DFT results

polar orthorhombic (Pca21) HfO2 with Ce on 6.25% of the cation sites, (001) film at +2% biaxial strain, one quasi-random Hf30Ce2O64 cell, uniform polarization reversal through the tetragonal structure by r2SCAN+rVV10 (remark: not checked against measurements; the tetragonal structure is no minimum here, so the path may pass by others) → energy of the polarization-reversed state with respect to the starting state, for a fixed dopant arrangement 3.3 meV per formula unit, P_s = ΔP/2 along the c axis 44.5 μC/cm²
o-HfO2:Zr (Pca2₁, 75% of cations) with the dopants filling successive neighbouring cation planes stacked along [010], polar–spacer layer exchange pathway, uniform ferroelectric switching in a Zr24Hf8O64 supercell at zero stress by r2SCAN (remark: not checked against measurements) → energy of the polarization-reversed state with respect to the starting state, for a fixed dopant arrangement 0.0 meV per formula unit, P_s = ΔP/2 along the c axis 51.9 μC/cm²
Hf0.5Zr0.5O2 in the polar orthorhombic Pca2_1 structure doped with Ge at 6.25% of cation sites and containing uncompensated O vacancies at 1.56% of O sites, stress-free cell, one SQS of composition Hf15Zr15Ge2O63, uniform +P to -P reversal, polar ↔ spacer layers by r2SCAN+rVV10 (remark: not checked against measurements) → energy of the polarization-reversed state with respect to the starting state, for a fixed dopant arrangement 17.9 meV per formula unit, P_s = ΔP/2 along the c axis 44.9 μC/cm²
Y-substituted polar orthorhombic Hf0.5Zr0.5O2 with Y on 6.25% of cation sites, having compensating vacancies on 1.56% and uncompensated vacancies on 3.12% of its O sites, stress-free cell, one SQS of composition Hf15Zr15Y2O61, uniform +P to -P reversal, polar ↔ spacer layers by r2SCAN+rVV10 (remark: not checked against measurements; an electronic state is unsure) → energy of the polarization-reversed state with respect to the starting state, for a fixed dopant arrangement 19.8 meV per formula unit, P_s = ΔP/2 along the c axis 44.5 μC/cm²
polar orthorhombic (Pca21) Hf0.75Zr0.25O2 with uncompensated vacancies on 4.69% of the O sites, stress-free, one quasi-random Hf24Zr8O61 cell, uniform polarization reversal with the polar and spacer layers swapping roles by PBEsol (remark: not checked against measurements; an electronic state is unsure) → energy of the polarization-reversed state with respect to the starting state, for a fixed dopant arrangement 9.9 meV per formula unit
Hf0.5Zr0.5O2:Ge (Pca2₁, Ge on 6.25% of cation sites), ε = +2% (biaxial), (001) film, Hf15Zr15Ge2O64 SQS supercell, uniform P reversal, spacer and polar layers trading places by LDA (remark: not checked against measurements) → energy of the polarization-reversed state with respect to the starting state, for a fixed dopant arrangement -0.3 meV per formula unit, P_s = ΔP/2 along the c axis 41.1 μC/cm²
polar orthorhombic (Pca21) HfO2 with Ba on 3.12% of the cation sites and compensating vacancies on 1.56% of the O sites, ε = 0% (biaxial), (111) film, Hf31BaO63 SQS supercell, uniform P reversal, spacer and polar layers trading places by LDA (remark: not checked against measurements) → energy of the polarization-reversed state with respect to the starting state, for a fixed dopant arrangement 32.5 meV per formula unit, P_s = ΔP/2 along the c axis 52.5 μC/cm²
polar o-phase HfO2 with Zr replacing 50% of the cations plane by plane, in adjacent cation planes normal to its a axis, polar–spacer layer exchange pathway, uniform ferroelectric switching in a Hf16Zr16O64 supercell at zero stress by PBEsol (remark: not checked against measurements) → energy of the polarization-reversed state with respect to the starting state, for a fixed dopant arrangement 0.0 meV per formula unit, P_s = ΔP/2 along the c axis 54.6 μC/cm²
polar orthorhombic (Pca21) Hf0.25Zr0.75O2 with uncompensated vacancies on 3.12% of the O sites, stress-free, one quasi-random Zr24Hf8O62 cell, uniform polarization reversal with the polar and spacer layers swapping roles by PBEsol (remark: not checked against measurements; an electronic state is unsure) → energy of the polarization-reversed state with respect to the starting state, for a fixed dopant arrangement 12.9 meV per formula unit
polar orthorhombic (Pca21) ZrO2 with Sr on 3.12% of the cation sites and compensating vacancies on 1.56% of the O sites, (001) thin film, in-plane biaxial strain 0%, one Zr31SrO63 quasirandom supercell, homogeneous ferroelectric switching with the path passing through the tetragonal polymorph by r2SCAN (remark: not checked against measurements) → energy of the polarization-reversed state with respect to the starting state, for a fixed dopant arrangement 23.8 meV per formula unit, P_s = ΔP/2 along the c axis 46.3 μC/cm²
Al/F co-substituted polar orthorhombic ZrO2, Al at 3.12% of the cation sublattice and F at 1.56% of the anion sublattice, stress-free cell, one SQS of composition Zr31AlO63F, uniform +P to -P reversal, polar ↔ spacer layers by LDA (remark: not checked against measurements) → energy of the polarization-reversed state with respect to the starting state, for a fixed dopant arrangement 15.9 meV per formula unit, P_s = ΔP/2 along the c axis 52.6 μC/cm²
Hf0.5Zr0.5O2:Ge (Pca2₁, Ge on 3.12% of cation sites), stress-free cell, one SQS of composition Zr16Hf15GeO64, uniform +P to -P reversal, polar ↔ spacer layers by r2SCAN (remark: not checked against measurements) → energy of the polarization-reversed state with respect to the starting state, for a fixed dopant arrangement 0.1 meV per formula unit, P_s = ΔP/2 along the c axis 47.6 μC/cm²
polar orthorhombic (Pca21) ZrO2 with Sn on 25% of the cation sites, stress-free, one quasi-random Zr24Sn8O64 cell, uniform polarization reversal with the polar and spacer layers swapping roles by LDA (remark: not checked against measurements) → energy of the polarization-reversed state with respect to the starting state, for a fixed dopant arrangement 0.3 meV per formula unit, P_s = ΔP/2 along the c axis 46.9 μC/cm²
polar orthorhombic (Pca21) HfO2 with Ca on 3.12% of the cation sites and compensating vacancies on 1.56% of the O sites, ε = 0% (biaxial), (111) film, Hf31CaO63 SQS supercell, uniform P reversal, spacer and polar layers trading places by r2SCAN+rVV10 (remark: not checked against measurements) → energy of the polarization-reversed state with respect to the starting state, for a fixed dopant arrangement 18.0 meV per formula unit, P_s = ΔP/2 along the c axis 50.3 μC/cm², spontaneous polarisation normal to the film surface, P_s,⊥ 29.3 μC/cm²
HfO2 in the polar orthorhombic Pca2₁ phase with Y on 6.25% of the cation sublattice, layered by filling adjacent cation planes ⊥ b in turn, and charge-compensating vacancies on 1.56% of O sites, polar–spacer layer exchange pathway, uniform ferroelectric switching in a Hf30Y2O63 supercell at zero stress by PBEsol (remark: not checked against measurements) → energy of the polarization-reversed state with respect to the starting state, for a fixed dopant arrangement 9.1 meV per formula unit, P_s = ΔP/2 along the c axis 49.9 μC/cm²
polar Pca2₁ phase of HfO2 with 3.12 cat.% Gd and 3.12 cat.% Nb, stress-free cell, one SQS of composition Hf30GdNbO64, uniform +P to -P reversal, polar ↔ spacer layers by r2SCAN (remark: not checked against measurements) → energy of the polarization-reversed state with respect to the starting state, for a fixed dopant arrangement 0.6 meV per formula unit, P_s = ΔP/2 along the c axis 51.8 μC/cm²